Calculated properties

Calculations on LT-Mo2ZrO8 (under uniaxial strain of -1% in the [010] direction) with r²SCAN yield an ε(0) of 11.9.